Calculated properties

At the hybrid DFT (HSE06) level, the v_{Al} defect in Al2O5Si in Pnnm, No. 58 (4e (0, 0, 0.24)) shows an ε(3−/2−) − Ev of 3.30 eV and an Ec − ε(3−/2−) of 3.52 eV.
According to r²SCAN+rVV10 with HSE06 band edges, the O_{F} defect in AsFS in P21/m, No. 11 (remark: further charges may be stable) has an ε(−/0) − Ev of 1.26 eV and an Ec − ε(−/0) of 2.18 eV.
According to DFT (r2SCAN), the (10-1) face of S3Sc6Se2 in C2/m, No. 12 (top layer S3Sc6Se2, then S3Sc6Se2) has a surface formation energy of 0.63 J m⁻².
According to DFT (r2SCAN), Cu at infinite dilution in HfMoN2 in Pnma, No. 62 (remark: it replaces Hf; with a chemical potential of -2.92 eV for the replaced atom) has a dissolution energy from the elemental solute of 1.17 eV.
At the r²SCAN with HSE06 band edges level, the Cu_{i} defect in F3Ir in R-3c, No. 167 (in the growth regime where the defect forms most readily) shows a ΔHf (EF = E_VBM + Eg/2) of 4.65 eV.
At the r²SCAN with HSE06 band edges level, the Ga_{Cu} defect in CuGaHg2S4 in I-4, No. 82 (remark: further charges may be stable) shows an ε(+/2+) − Ev of 0.96 eV, an Ec − ε(+/2+) of 0.02 eV, an ε(0/+) − Ev of 0.97 eV and an Ec − ε(0/+) of 0.00 eV.
At the DFT (r2SCAN) level, the (100) surface of NiCu3 in Pm-3m (ending in NiCu over 2 Cu) shows a workfunction of 4.85 eV.
At the DFT (r2SCAN) level, the (100) face of Ga4Pt13Y6 in Im-3m, No. 229 (top layer Y4Pt5, then 4 Pt) shows a workfunction of 3.61 eV.
According to r²SCAN+rVV10, the (001) face of As2Ca2OSr2 in I4/mmm, No. 139 (top layer Sr, then As) has a surface formation energy of 0.61 J m⁻².
At the DFT (r2SCAN) level, C2CoYb in Amm2, No. 38 shows a NN C–C separation of 1.37 Å, a Co–C nearest-neighbor distance of 1.90 Å and an Yb–C nearest-neighbor distance of 2.61 Å.
According to r²SCAN with HSE06 band edges, the v_{O} defect in bronze-phase O2Ti (4i site at (0.13, 0, 0.5)) (remark: further charges may be stable) has a no. of unpaired electrons for defect charge +2 of 0.00 and a no. of unpaired electrons for defect charge +1 of 1.
According to r²SCAN+rVV10 with HSE06 band edges, Li on Hg's site in MgHg3S4 in P-43m (in the growth that favours it most) has a formation energy at the VBM for charge state +1 of 0.47 eV and a formation energy at the VBM for charge state -1 of 1.06 eV.